{"formula": "InGaZnO4 (R3m) with Ta on 25% of the In sites (3.1×10²¹ cm⁻³)", "case": "crystal with Ga and Zn in separate layers, periodic array of neutral dopants, at the undoped r2SCAN lattice, no spin-orbit coupling", "xc": "LAK on r2SCAN geometries", "remark": "not checked against measurements", "E_F − E_C (undoped host with the same number of electrons in jellium) [eV]": 1.961}
{"formula": "Si3Ge:P (space group P-4m2, 4.17% of Si sites, [P] = 1.5×10²¹ cm⁻³)", "case": "ordered alloy, periodic array of neutral dopants, site beside 4 Si, at the undoped r2SCAN lattice, site symmetry -42m, no spin-orbit coupling", "xc": "HSE06 on r2SCAN geometries", "remark": "not checked against measurements; another form is close in energy, and other methods may prefer it; the sampled k-points may miss some valleys", "E_F − E_C (undoped host with the same number of electrons in jellium) [eV]": 0.549}
{"formula": "heavily doped SiGe (F-43m) with 1.56% substitution of Si by Sb ([Sb] = 3.7×10²⁰ cm⁻³)", "case": "ordered-alloy model without spin-orbit coupling, periodic arrangement of neutral dopant atoms, undoped bulk r2SCAN cell dimensions", "xc": "LAK on r2SCAN geometries", "remark": "not checked against measurements", "E_F − E_C (undoped host with the same number of electrons in jellium) [eV]": 0.145}
{"formula": "3C-SiC (space group F-43m) with 0.926% of the Si atoms replaced by P (4.5×10²⁰ cm⁻³)", "case": "regularly spaced neutral dopants, constrained to the pristine r2SCAN cell, no SO coupling", "xc": "r2SCAN meta-GGA", "remark": "not checked against measurements", "Fermi energy measured from the bottom of the conduction band [eV]": 0.299}
{"formula": "InAs (F-43m) with Te on 3.12% of the As sites (5.6×10²⁰ cm⁻³)", "case": "periodic array of neutral dopants, at the undoped r2SCAN+rVV10 lattice, no spin-orbit coupling", "xc": "TASK on r2SCAN geometries", "remark": "not checked against measurements; the sampled k-points may miss some valleys", "Fermi energy measured from the bottom of the conduction band [eV]": 1.239}
{"formula": "β-Ga2O3 (C2/m) with Ge on 2.5% of the Ga sites (9.5×10²⁰ cm⁻³)", "case": "periodic array of neutral dopants, site beside 4 O, at the undoped r2SCAN lattice, site symmetry m, no spin-orbit coupling", "xc": "LAK on r2SCAN geometries", "remark": "not checked against measurements; another form is close in energy, and other methods may prefer it", "E_F − E_C (undoped host with the same number of electrons in jellium) [eV]": 1.026}
{"formula": "GaN (P63mc) with Si on 2.08% of the Ga sites (9.2×10²⁰ cm⁻³)", "case": "periodic array of neutral dopants, at the undoped r2SCAN lattice, no spin-orbit coupling", "xc": "TASK on r2SCAN geometries", "remark": "not checked against measurements", "Fermi energy measured from the bottom of the conduction band [eV]": 1.147}
{"formula": "heavily doped GaAs (F-43m) with 1.56% substitution of Ga by Si ([Si] = 3.4×10²⁰ cm⁻³)", "case": "regularly spaced neutral dopants, constrained to the pristine r2SCAN cell, no SO coupling", "xc": "TASK on r2SCAN geometries", "remark": "not checked against measurements; the sampled k-points may miss some valleys", "E_F − E_C (undoped host with the same number of electrons in jellium) [eV]": 0.538}
{"formula": "4H-SiC (P63mc) with Bi on 6.25% of the Si sites (3.0×10²¹ cm⁻³)", "case": "periodic array of neutral dopants, site beside 4 C (quasi-cubic), at the undoped r2SCAN lattice, site symmetry 3m, no spin-orbit coupling", "xc": "HSE06 on r2SCAN geometries", "remark": "not checked against measurements; another form is close in energy, and other methods may prefer it", "E_F − E_C (undoped host with the same number of electrons in jellium) [eV]": 0.561}
{"formula": "beta-Ga2O3 (C2/m) containing 1.6×10²¹ chlorine atoms per cubic centimeter in place of 2.78% of its oxygen atoms", "case": "periodic supercell, dopant charge state q = 0, site next to 3 Ga (1 on tetrahedral sites), undoped r2SCAN cell parameters, site point group m, SOC not included", "xc": "TASK on r2SCAN geometries", "remark": "not checked against measurements", "E_F − E_C (undoped host with the same number of electrons in jellium) [eV]": 1.288}
{"formula": "heavily doped InGaZnO4 (R3m) in which 3.1×10²¹ tantalum atoms per cm³ replace 25% of the gallium atoms", "case": "gallium and zinc occupying different crystal layers, neutral dopant superlattice, r2SCAN cell parameters of the undoped host, SOC excluded", "xc": "TASK on r2SCAN geometries", "remark": "not checked against measurements", "E_F − E_C (undoped host with the same number of electrons in jellium) [eV]": 1.933}
{"formula": "4H-SiC (P63mc) at a substitutional P doping level of 3.8×10²⁰/cm³ (0.781% of C lattice sites)", "case": "periodic supercell, dopant charge state q = 0, k site next to 4 Si, undoped r2SCAN cell parameters, site point group 3m, SOC not included", "xc": "r2SCAN meta-GGA", "remark": "not checked against measurements; another form is close in energy, and other methods may prefer it", "E_F − E_C (rigid-band approximation, undoped host at the same electron concentration) [eV]": 0.212, "density of states at the Fermi energy for a rigid-band model of the pristine host with equal electron density [per eV per cm³]": 4e+21}
{"formula": "ZnO (P63mc) with Al on 1.39% of the Zn sites (5.9×10²⁰ cm⁻³)", "case": "periodic array of neutral dopants, at the undoped r2SCAN lattice, no spin-orbit coupling", "xc": "r2SCAN meta-GGA", "remark": "not checked against measurements", "E_F − E_C (undoped host with the same number of electrons in jellium) [eV]": 0.872}
{"formula": "O-site-doped ZnO (P63mc, [Br]/([Br]+[O]) = 2.78%, N_Br = 1.2×10²¹ cm⁻³)", "case": "regularly spaced neutral dopants, constrained to the pristine r2SCAN cell, no SO coupling", "xc": "TASK on r2SCAN geometries", "remark": "not checked against measurements", "E_F − E_C (undoped host with the same number of electrons in jellium) [eV]": 1.150}
{"formula": "Ge (Fd-3m) substitutionally doped with 1.4×10²¹ cm⁻³ Te (3.12 at.%)", "case": "neutral dopants in a periodic supercell, undoped r2SCAN lattice parameters, without SOC, CBM taken at L", "xc": "r2SCAN meta-GGA", "remark": "not checked against measurements; the sampled k-points may miss some valleys", "Fermi energy measured from the bottom of the conduction band [eV]": 0.580}
{"formula": "Ga-site-doped GaN (P63mc, [Ge]/([Ge]+[Ga]) = 2.78%, N_Ge = 1.2×10²¹ cm⁻³)", "case": "regularly spaced neutral dopants, constrained to the pristine r2SCAN cell, no SO coupling", "xc": "TASK on r2SCAN geometries", "remark": "not checked against measurements", "E_F − E_C (rigid-band approximation, undoped host at the same electron concentration) [eV]": 1.325, "density of states at the Fermi energy for a rigid-band model of the pristine host with equal electron density [per eV per cm³]": 2e+21}
{"formula": "F-43m InP with [S_P] = 1.2×10²¹ cm⁻³ (6.25% of P sites)", "case": "non-SOC calculation, ordered array of charge-neutral dopants, undoped r2SCAN+rVV10 cell parameters", "xc": "LAK on r2SCAN geometries", "remark": "not checked against measurements; the sampled k-points may miss some valleys", "E_F − E_C (undoped host with the same number of electrons in jellium) [eV]": 0.907}
{"formula": "GaN (P63mc) with S on 2.08% of the N sites (9.2×10²⁰ cm⁻³)", "case": "periodic array of neutral dopants, at the undoped r2SCAN lattice, no spin-orbit coupling", "xc": "r2SCAN meta-GGA", "remark": "not checked against measurements", "E_F − E_C (undoped host with the same number of electrons in jellium) [eV]": 1.177}
{"formula": "4H-SiC:Sb (P63mc, [Sb] = 1.3×10²¹ cm⁻³, 2.78% of Si sites)", "case": "periodic supercell, dopant charge state q = 0, k site next to 4 C, undoped r2SCAN cell parameters, site point group 3m, SOC not included", "xc": "TASK on r2SCAN geometries", "remark": "not checked against measurements; another form is close in energy, and other methods may prefer it", "E_F − E_C (rigid-band approximation, undoped host at the same electron concentration) [eV]": 0.431, "density of states at the Fermi energy for a rigid-band model of the pristine host with equal electron density [per eV per cm³]": 7.2e+21}
{"formula": "heavily doped GaAs (F-43m) with 3.7% substitution of As by Se ([Se] = 8.1×10²⁰ cm⁻³)", "case": "regularly spaced neutral dopants, constrained to the pristine r2SCAN cell, no SO coupling", "xc": "LAK on r2SCAN geometries", "remark": "not checked against measurements; the sampled k-points may miss some valleys", "E_F − E_C (undoped host with the same number of electrons in jellium) [eV]": 0.617}
{"formula": "P-doped Ge (Fd-3m, 2.0×10²⁰ cm⁻³, 0.463 at.% substitutional P)", "case": "neutral dopants in a periodic supercell, undoped r2SCAN lattice parameters, without SOC, CBM taken at L", "xc": "r2SCAN meta-GGA", "remark": "not checked against measurements; the sampled k-points may miss some valleys", "Fermi energy measured from the bottom of the conduction band [eV]": 0.202}
{"formula": "SiGe (F-43m) with P on 1.56% of the Si sites (3.7×10²⁰ cm⁻³)", "case": "ordered alloy, periodic array of neutral dopants, at the undoped r2SCAN lattice, no spin-orbit coupling", "xc": "TASK on r2SCAN geometries", "remark": "not checked against measurements", "E_F − E_C (rigid-band approximation, undoped host at the same electron concentration) [eV]": 0.148, "density of states at the Fermi energy for a rigid-band model of the pristine host with equal electron density [per eV per cm³]": 3.6e+21}
{"formula": "heavily doped InGaZnO4 (R3m) in which 3.1×10²¹ niobium atoms per cm³ replace 25% of the zinc atoms", "case": "gallium and zinc occupying different crystal layers, neutral dopant superlattice, r2SCAN cell parameters of the undoped host, SOC excluded", "xc": "LAK on r2SCAN geometries", "remark": "not checked against measurements", "E_F − E_C (rigid-band approximation, undoped host at the same electron concentration) [eV]": 1.952, "density of states at the Fermi energy for a rigid-band model of the pristine host with equal electron density [per eV per cm³]": 3.4e+21}
{"formula": "SiGe (F-43m) with Bi on 3.12% of the Ge sites (7.3×10²⁰ cm⁻³)", "case": "ordered alloy, periodic array of neutral dopants, at the undoped r2SCAN lattice, no spin-orbit coupling", "xc": "HSE06 on r2SCAN geometries", "remark": "not checked against measurements", "Fermi energy measured from the bottom of the conduction band [eV]": 0.221}